Q: What does PBE0-D3(BJ) give for gaseous InMeF2?
A: The In-C bond length (central atom to ligand) is 2.118 Å, the In-F bond length (central atom to ligand) is 1.944 Å, the q(In) of the central atom, IAO is 1.45 e and the net Bader charge on the In center is 1.71 e.

Task: estimate the ωB97X-D3(BJ) result for the activated complex in the gas-phase protolytic reaction between In(CH$_3$)$_3$ and N$_2$H$_4$ that yields In(NH$_2$NH)(CH$_3$)$_2$ and CH$_4$ (S = 0 pathway).
Answer: length of the In-C bond being cleaved 2.47 Å, Mayer bond order for the In-C bond being cleaved 0.47, length of the H-N bond being cleaved 1.33 Å, Mayer bond order for the H-N bond being cleaved 0.40, r(In–N) for the bond being formed 2.20 Å and Mayer bond order (MBO) of the In–N bond being formed 0.55

Q: What does PBE0-D3(BJ) give for gaseous InMe2(StBu)?
A: The In-C bond length (central atom to ligand) is 2.151 Å, the In-S bond length (central atom to ligand) is 2.398 Å, the q(In) of the central atom, IAO is 0.86 e and the net Bader charge on the In center is 1.23 e.

Task: estimate the ωB97X-D3(BJ) result for gaseous InMe2(SH)⁺ (doublet, cation of: dimethyl(sulfanyl)indium).
Answer: center-to-ligand In-C separation 2.096 Å, In–S distance 2.762 Å, C-In-C bond angle 163 ° and C–In–S angle 98 °

Task: estimate the ωB97X-D3(BJ) result for gaseous InMe(OSiH3)⁻ (singlet, anion of: methyl(siloxo)indium).
Answer: In–C distance 2.282 Å, In–O distance 2.169 Å and C–In–O angle 93 °

Task: estimate the ωB97X-D3(BJ) result for gaseous InMeF2⁻ (doublet, anion of: difluoro(methyl)indium).
Answer: In–C distance 2.212 Å, center-to-ligand In-F separation 2.049 Å, C–In–F angle 106 ° and F-In-F bond angle 103 °

Task: estimate the ωB97X-D3(BJ) result for gaseous InMe(NHtBu)⁺ (singlet, cation of: (tert-butylamido)(methyl)indium).
Answer: center-to-ligand In-C separation 2.070 Å, In–N distance 1.929 Å and C–In–N angle 179 °

Task: estimate the PBE0-D3(BJ) result for gaseous InMe(OMe)2.
Answer: In-C bond length (central atom to ligand) 2.123 Å, In-O bond length (central atom to ligand) 1.989 Å, q(In) of the central atom, IAO 1.24 e and net Bader charge on the In center 1.60 e

Q: What does ωB97X-D3(BJ) give for gaseous InMe (name: methylindium)?
A: The In–C distance is 2.220 Å.

Q: What does ωB97X-D3(BJ) give for the product complex of the gas-phase ligand exchange InCp + AlCl3 → InCl + AlCpCl2 (singlet state)?
A: The In–C separation for the bond that undergoes scission in the reaction is 5.37 Å, the Mayer bond order of the In–C bond broken in the reaction is 0.00, the Al–Cl separation for the bond that undergoes scission in the reaction is 2.25 Å, the Mayer bond order of the Al–Cl bond broken in the reaction is 0.81, the separation of the indium and chlorine atoms between which the reaction forms a bond is 2.88 Å and the indium-chlorine bond order from Mayer analysis for the bond that the reaction forms is 0.28.

Q: What does PBE0-D3(BJ) give for gaseous In(vinyl)3?
A: The In-C bond length (central atom to ligand) is 2.139 Å, the q(In) of the central atom, IAO is 0.91 e and the net Bader charge on the In center is 1.28 e.

Q: What does ωB97X-D3(BJ) give for gaseous InEt⁺ (doublet, cation of: ethylindium)?
A: The center-to-ligand In-C separation is 2.457 Å.

Q: What does ωB97X-D3(BJ) give for the gas-phase silylation reaction In(CH$_3$)$_3$ + SiH$_4$ → In(SiH$_3$)(CH$_3$)$_2$ + CH$_4$?
A: The r(In–C) of the reacting bond in the first reactant is 2.15 Å, the Mayer bond order of the reacting In-C bond in the first reactant is 1.03, the net charge on the In atom in reactant 1 by Hirshfeld partitioning is 0.60 e, the d(H–Si) of the reacting bond in the second reactant is 1.48 Å and the Mayer bond order in reactant 2 of the H–Si bond involved in the reaction is 0.96.

Q: What does ωB97X-D3(BJ) give for gaseous In(vinyl)3⁻ (doublet, anion of: trivinylindium)?
A: The center-to-ligand In-C separation is 2.198 Å, the smallest C–In–C valence angle is 108 ° and the ∠(C–In–C)_max is 111 °.

Q: What does ωB97X-D3(BJ) give for the reactant complex (RC) for the ligand-exchange reaction In(CH$_3$)$_3$ + Zn(C$_2$H$_5$)$_2$ → In(C$_2$H$_5$)(CH$_3$)$_2$ + Zn(C$_2$H$_5$)(CH$_3$) in the gas phase (singlet state)?
A: The In–C separation for the bond that undergoes scission in the reaction is 2.18 Å, the Mayer bond order of the In–C bond broken in the reaction is 0.98, the Zn–C separation for the bond that undergoes scission in the reaction is 2.00 Å, the Mayer bond order of the Zn–C bond broken in the reaction is 0.92, the separation of the indium and carbon atoms between which the reaction forms a bond is 2.79 Å and the indium-carbon bond order from Mayer analysis for the bond that the reaction forms is 0.09.

Q: What does ωB97X-D3(BJ) give for gaseous InEt2⁺ (singlet, cation of: diethylindium)?
A: The center-to-ligand In-C separation is 2.104 Å and the C-In-C bond angle is 180 °.

Task: estimate the ωB97X-D3(BJ) result for the protonolysis reaction In(CH$_3$)$_3$(g) + HCOOH(g) → In(HCOO)(CH$_3$)$_2$(g) + CH$_4$(g).
Answer: r(In–C) of the reacting bond in the first reactant 2.15 Å, Mayer bond order of the reacting In-C bond in the first reactant 1.03, net charge on the In atom in reactant 1 by Hirshfeld partitioning 0.60 e, d(H–O) of the reacting bond in the second reactant 0.97 Å and Mayer bond order in reactant 2 of the H–O bond involved in the reaction 0.95

Q: What does PBE0-D3(BJ) give for gaseous InMe3(PH3)?
A: The In-C bond length (central atom to ligand) is 2.175 Å, the In-P bond length (central atom to ligand) is 2.880 Å, the q(In) of the central atom, IAO is 0.84 e and the net Bader charge on the In center is 1.22 e.

Task: estimate the ωB97X-D3(BJ) result for gaseous InMeBr2⁻ (doublet, anion of: dibromo(methyl)indium).
Answer: In–C distance 2.198 Å, center-to-ligand In-Br separation 2.608 Å, Br-In-Br bond angle 106 ° and Br–In–C angle 105 °

Q: What does PBE0-D3(BJ) give for gaseous In(allyl)?
A: The In-C bond length (central atom to ligand) is 2.539 Å, the q(In) of the central atom, IAO is 0.36 e and the net Bader charge on the In center is 0.52 e.

Q: What does ωB97X-D3(BJ) give for gaseous InMe2(OH2)⁺ (singlet, cation of: aquadimethylindium)?
A: The center-to-ligand In-C separation is 2.089 Å, the In–O distance is 2.332 Å, the C-In-C bond angle is 167 ° and the C–In–O angle is 96 °.

Task: estimate the PBE0-D3(BJ) result for gaseous InEtCl2.
Answer: In-C bond length (central atom to ligand) 2.145 Å, In-Cl bond length (central atom to ligand) 2.332 Å, q(In) of the central atom, IAO 0.98 e and net Bader charge on the In center 1.43 e

Task: estimate the ωB97X-D3(BJ) result for gaseous InEt2Cl (name: chlorodiethylindium).
Answer: center-to-ligand In-C separation 2.135 Å, In–Cl distance 2.366 Å, C-In-C bond angle 140 ° and C–In–Cl angle 110 °

Task: estimate the ωB97X-D3(BJ) result for the ligand-exchange pathway from In(CH$_3$)$_3$ + SiH$_2$I$_2$ to In(CH$_3$)$_2$I + SiH$_2$ICH$_3$ in the gas phase.
Answer: r(In–C) of the reacting bond in the first reactant 2.15 Å, Mayer bond order of the reacting In-C bond in the first reactant 1.03, net charge on the In atom in reactant 1 by Hirshfeld partitioning 0.60 e, d(Si–I) of the reacting bond in the second reactant 2.41 Å, Mayer bond order in reactant 2 of the Si–I bond involved in the reaction 1.18 and Hirshfeld charge on Si in the second reactant 0.24 e

Task: estimate the ωB97X-D3(BJ) result for gaseous InMeEt⁻ (singlet, anion of: ethyl(methyl)indium).
Answer: center-to-ligand In-C separation 2.286 Å and C-In-C bond angle 93 °

Q: What does ωB97X-D3(BJ) give for gaseous InMe2(NiPr2)⁺ (doublet, cation of: (diisopropylamido)dimethylindium)?
A: The center-to-ligand In-C separation is 2.105 Å, the In–N distance is 2.242 Å, the C-In-C bond angle is 151 ° and the C–In–N angle is 104 °.

Q: What does ωB97X-D3(BJ) give for gaseous InMe⁻ (doublet, anion of: methylindium) (remark: more diffuse functions might bind the anion more)?
A: The In–C distance is 2.281 Å.

Q: What does ωB97X-D3(BJ) give for gaseous InMe(OSiMe3)⁺ (singlet, cation of: methyl(trimethylsiloxo)indium)?
A: The center-to-ligand In-C separation is 2.070 Å, the In–O distance is 1.894 Å and the C–In–O angle is 174 °.